DFT (r2SCAN) predicts that the (100) GaNiTm surface (#62) (spin polarisation off) has a surface energy of 1.59 J/m2.
r2SCAN+rVV10 predicts that the (20-1) BeCuGaSe3 surface (#8) has a surface energy of 0.72 J/m2.
DFT (r2SCAN) gives the (112) Fe2Pt surface (#141) a surface energy of 2.13 J/m2.
DFT (r2SCAN) predicts that the (210) NTaZr surface (#129) has a surface energy of 2.38 J/m2.